Computed values

| formula | symmetry | system | functional | remark | result | lab value |
|---|---|---|---|---|---|---|
| Ca₃Pm₃TlSnN₂ | R3̄m | (011̄2) surface | r²SCAN+rVV10 | - | surface energy 1.16 J/m² | - |
| Nb2Cr4C3 | P-3m1 | no spin | r²SCAN | - | volume 11.0 Å³ per atom | - |
| Mo₃CrRh₁₁Pt | Amm2 | double counting: fixed, bands: r2scan, kelvin: 600 | r²SCAN+DMFT at 600 K with a fixed double counting, paramagnetic | - | paramagnet's gap by DMFT 0.0 eV; lasting local moment by DMFT 1.74 μB; instantaneous local moment by DMFT 2.71 μB | - |
| Mn₂Al₂Sn₃Si₂ | I4/mmm | NM calculation | r²SCAN | - | density 5.92 g/cm³; cohesive energy 3.71 eV/atom; states at Fermi level 0.457 per eV per atom | - |
| TaSi | P2₁3 | - | r²SCAN | - | volume 15.8 Å³ per atom | - |
| MnGeTeO₆ | P312 | - | r²SCAN+U+rVV10 | - | largest atomic moment 4.32 μB; magnetisation 0.00 T; lead of parallel spins over the best other order -11 meV per magnetic atom | - |
| Fe₇Al₈ | C222₁ | - | r²SCAN | - | largest atomic moment 2.71 μB; magnetisation 0.93 T; size of the spin polarisation at Fermi level 46 %; lead of parallel spins over the best other order 49 meV per magnetic atom | - |
| Ca2Pd2O5 | P21/c | - | r²SCAN | - | volume 12.5 Å³ per atom | - |
| YFe3Co2 | P6/mmm | (30-31) surface | r²SCAN | - | work function 3.84 eV | - |
| Be15SiB2C6 | P-4m2 | - | HSE | - | calculated band gap 1.10 eV | - |
| lithium metaborate (LiBO₂) | Pca2₁ | - | r²SCAN | - | formation energy -2.56 eV per atom | LiBO2 (P21/c): formation enthalpy = -1032.2 kJ/mol (298.15 K) |
| ZrFe₂Ge₂ | I4/mmm | (105) surface | r²SCAN | - | surface energy 1.38 J/m² | - |
| Cu₃MnO₄ | Cc | - | r²SCAN+U | - | calculated least direct gap 0.71 eV | - |
| bismuth niobate (BiNbO₄) | P2₁ | - | r²SCAN | - | magnetic moment 0.00 μB per atom | - |
| Bi₂Sb₂Se₃ | R3̄m | (101̄1) surface | r²SCAN+rVV10 | - | surface energy 0.61 J/m² | - |
| SrCo₃O₆ | C2 | - | r²SCAN+U | - | largest atomic moment 1.04 μB; magnetisation 0.00 T; lead of parallel spins over the best other order -4.4 meV per magnetic atom | - |
| rubidium cyanate (RbOCN) | Pbcm | - | HSE | - | calculated least direct gap 6.28 eV | - |
| Fe₂In₃GaO₉ | Cmcm | - | r²SCAN+U | - | magnetic moment 0.00 μB per atom | - |
| SrCa(CO₃)₂ | R3̄ | - | r²SCAN | - | formation energy -2.43 eV per atom | - |
| Cu₃Fe₂W₂O₁₂ | Pn3̄ | - | r²SCAN+U | - | volume 10.7 Å³ per atom | - |
| ScCo₃Ge₃ | Pnma | - | r²SCAN | - | formation energy -0.31 eV per atom | - |
| NaMn3AlO8 | R-3m | - | HSE | - | formation energy -2.00 eV per atom | - |
| Re(NH₃)₂O(OH)₂·2H₂O | P2₁/c | - | r²SCAN+rVV10 | - | formation energy -0.85 eV per atom | - |
| CrNbO₅ | P2₁ | - | r²SCAN+U+rVV10 | the magnetic order is undecided | largest atomic moment 0.86 μB; magnetisation 0.14 T; lead of parallel spins over the best other order 0.0 meV per magnetic atom | - |
| ScPdAs | Pnma | - | r²SCAN | - | volume 17.1 Å³ per atom | - |
| AlTaWO7 | P63mc | - | r²SCAN+rVV10 | - | formation energy -2.75 eV per atom | - |
| Zr₂VBi | I4/mcm | - | r²SCAN | - | formation energy -0.28 eV per atom | - |
| SrMoSiO6 | P2 | - | r²SCAN | - | magnetic moment 0.00 μB per atom | - |
| G-La2Si2O7 | P21/c | - | DD-r²SCANH with spin-orbit coupling | - | calculated band gap 8.53 eV | - |
| Li₂CuVO₄ | Pna2₁ | - | r²SCANh | - | magnetic moment 0.00 μB per atom | - |
| Mn8Si | I4/mmm | - | r²SCAN | - | density 6.46 g/cm³; energy above competing phases 59 meV/atom; cohesive energy 3.46 eV/atom; states at Fermi level 0.51 per eV per atom | - |
| PtHfIrO₆ | P2₁/c | - | r²SCAN | - | volume 11.0 Å³ per atom | - |